Computed values

GFN1-xTB (tight binding) predicts that Ga7P4As3 (R3) (-0.5% biaxial strain in the (0001) plane) has an elastic strain energy of 0.489 meV/atom and a mean in-plane normal stress in the tension-positive convention of -0.699 GPa. PET-OMat-S+D3(BJ) (machine-learned potential) gives Ga4Te2SeS (#156) a volume of 26.4 Å³/atom. MACE-MPA-0 (machine-learned potential) gives CaAgCoAs2 (#119) a formation energy per atom of -0.33 eV/atom. DFT (PBE) gives YInSi2O7 (#5) (remark: doubtful) a directionally averaged hole effective mass (harmonic mean) of 2.562 mₑ. DFT (PBEsol) gives SrBaTi2O6 (P4/mmm) (+2% biaxial strain in the (001) plane) (remark: doubtful) a directionally averaged hole effective mass (harmonic mean) of 1.213 mₑ and an elastic strain energy of 10.62 meV/atom. DFT (PBE) gives SrCaPb2O6 (#123) (remark: doubtful: it includes the strain energy of another functional's geometry) a formation energy per atom of -1.51 eV/atom. DFT (PBE) predicts that delafossite CuRhO2 (R-3m) (+1.2% biaxial strain in the (0001) plane) has an elastic strain energy of 1.948 meV/atom and a mean in-plane normal stress in the tension-positive convention of 2.378 GPa. BLYP predicts that KBr (#216) has a ΔE relative to the B1 phase of 64.90 meV/atom. DFT (PBE) gives InAlPAs (#156) a formation energy per atom of -0.37 eV/atom. Experiment gives unstrained ZrSe2 (hexagonal, P-3m1) a density of 5.48 g/cm³. Experiment gives unstrained ZrSe2 (octahedral coordination, P-3m1) a = 3.77, c = 6.138 Å. PBE+D3(BJ) predicts that ZrSe2 (#164) (-3% uniaxial strain along [11-20]) has an a-axis length of 3.721 angstrom, a cell parameter along the c axis of 6.045 angstrom, a density ρ of 5.815 g cm⁻³, a mean distance to the closest neighbouring atom of 2.668 angstrom, a d_min(Zr–first shell) of 2.668 angstrom and a distance from zirconium to the furthest atom in its first coordination sphere of 2.686 angstrom. PBE+U predicts that Gd5NiBi3 (#193) has a magnetization M of 4.25 μB/atom. r²SCAN+rVV10 predicts that a sheet of Mn2AsPTe6 has a magnetization M of 0.73 μB/atom. DFT (PBEsol) gives HfTiO4 (#119) a softest optical mode frequency at q = 0 (negative if unstable) of -112.6 cm-1. PBE+D3(BJ) gives Mg2Br3I (P3m1) (at 1 GPa) an a-axis length of 3.867 angstrom, a cell parameter along the c axis of 12.42 angstrom, a density ρ of 4.286 g cm⁻³, a mean distance to the closest neighbouring atom of 2.704 angstrom, a d_min(Mg–first shell) of 2.674 angstrom and a distance from magnesium to the furthest atom in its first coordination sphere of 2.843 angstrom. MACE-MPA-0 (machine-learned potential) predicts that filled skutterudite LaFe4Sb12 (+2.25% biaxial strain in the (111) plane) has an elastic strain energy of 11.27 meV/atom and a mean in-plane normal stress in the tension-positive convention of 3.400 GPa. DFT (PBE) gives Zn2CdGa2GeO8 (#8) (-1.5% uniaxial strain along [010], other dimensions held) an elastic strain energy of 2.081 meV/atom and a uniaxial stress (tension positive) of -3.469 GPa. DFT (PBEsol) predicts that tetragonal La4Ni3O10 (+1% uniaxial strain along [001]) (remark: doubtful) has a maximum local spin moment of 0.108 μ_B. DFT (PBE) predicts that L10 NiFe (#123) (remark: without LO-TO splitting) has a highest phonon wavenumber at q = 0 (without LO–TO splitting) of 294 cm-1. DFT-LDA gives TiSn2GeO8 (Cmm2) a conduction-band effective mass of 0.95 mₑ. EAM (force field) gives CoNiCu (#5) (-1.5% biaxial strain in the (010) plane) a volume of 11.1 Å³/atom. PBE+D3(BJ) predicts that a sheet of As2S3 (-1% uniaxial strain in its plane, at right angles to a shortest lattice vector) has a CBM depth below vacuum of 3.44 eV. MACE-MPA-0 (machine-learned potential) gives Ga2PAs (#8) (+2.4% biaxial strain in the (010) plane) an elastic strain energy of 9.329 meV/atom and a mean in-plane normal stress in the tension-positive convention of 2.708 GPa. DFT (PBEsol) gives BaPbTiSnO6 (#131) (remark: doubtful) a conduction-band effective mass of 0.53 mₑ. DFT (PBEsol) gives Au3Ga (Pm-3m) a softest optical mode frequency at q = 0 (negative if unstable) of 42.93 cm-1. PET-MAD-S 1.6 (machine-learned potential) gives Li2Co3TaO8 (#166) (+1% uniaxial strain along [0001]) an elastic strain energy of 0.710 meV/atom and a uniaxial stress (tension positive) of 2.300 GPa. DFT (PBEsol) gives LuYO3 (#156) (+2% biaxial strain in the (0001) plane) an elastic strain energy of 9.190 meV/atom and a mean in-plane normal stress in the tension-positive convention of 5.777 GPa. rSCAN predicts that Ag3SBr (#146) (on the lattice of Ag3SI) (remark: doubtful) has a directionally averaged hole effective mass (harmonic mean) of 1.843 mₑ. PET-OMat-S (machine-learned potential) predicts that TiNbVN3 (#44) has a volume of 9.9 Å³/atom. r2SCAN meta-GGA gives TiSnS4 (#65) a volume of 21.4 Å³/atom. DFT (PBEsol) gives ZnHfO3 (#161) a conduction-band effective mass of 0.39 mₑ. DFT (PBEsol) predicts that AlB7As8 (Imm2) has a theoretical smallest valence-to-conduction band gap at the same k-point of 0.631 eV. DFT (PBEsol) predicts that CsSb2Se4 (P-1) (+3% biaxial strain in the (001) plane) has a distance from cesium to the furthest atom in its first coordination sphere of 4.396 angstrom and a (001) out-of-plane strain of -2.483 %.